SrSnHf2O6 in R3 | MACE-MPA-0 (machine-learned potential) | single-crystal elastic constant C44 23.67 GPa | Poisson's ratio from the Hill-averaged bulk and shear moduli 0.288 | v_L (polycrystal) 3.624 km/s | transverse elastic wave velocity in the polycrystal 1.977 km/s | Debye temperature Θ_D from the average sound velocity 260.5 K
CoCuP in F-43m, cell parameters taken from CoCuAs | HSE06 | calculated bandgap 0.00 eV
Cr5Co in Cmmm | PBEsol (remark: doubtful) | formation energy from the elements 0.07 eV/atom
Cu2CoCrO4 in P-3m1, 120-degree spiral spin configuration | PBEsol | average nearest-neighbor distance 1.860 Å
HfMoCo2Si4 in Pmmm | HSE06 | average DOS within approximately ±0.2 eV of the Fermi level 0.272 states/eV per atom | arithmetic mean of the Voigt and Reuss shear moduli 38.01 GPa | VRH Young's modulus 106.7 GPa | Poisson's ratio from the Hill-averaged bulk and shear moduli 0.404 | v_L (polycrystal) 5.431 km/s | transverse elastic wave velocity in the polycrystal 2.181 km/s
In4NP2As in Pmm2 | PET-MAD-S 1.6 (machine-learned potential) | mean atomic volume 23.3 Å^3/atom
C8H26Al2N4 in P-1, (001) biaxial strain, ε = +1% | r2SCAN+D3(BJ) | mean atomic volume 8.3 Å^3/atom
Fe2WCSn in P4/mmm, +2% biaxial strain in (001), no Poisson relaxation | LDA | average DOS within approximately ±0.2 eV of the Fermi level 0.759 states/eV per atom | spin polarization P close to the Fermi level -35.67 % | highest spin moment of any atom 1.600 Bohr magnetons | μ_orb of the most magnetic element 0.082 Bohr magnetons | strain energy per atom 11.62 meV atom⁻¹ | mean in-plane normal stress in the tension-positive convention 8.587 GPa
Ca2Ni2Cu in Immm | r²SCAN | compression modulus 69 GPa
MnRhCoGe in F-43m, -1% strain applied along the [111] axis | v2-sregTM | average DOS within approximately ±0.2 eV of the Fermi level 0.254 states/eV per atom | mean magnitude of the group velocity on the Fermi surface 6.412 10⁵ m/s | spin polarization P close to the Fermi level 95.52 % | highest spin moment of any atom 3.346 Bohr magnetons
NaAgTa2N4 in C2, ordered, space group C2 | r²SCAN | E − E(I-4 ordering) 1.797 meV atom⁻¹
Zn4SnTe4Se in Cm | HSEsol | calculated bandgap 1.53 eV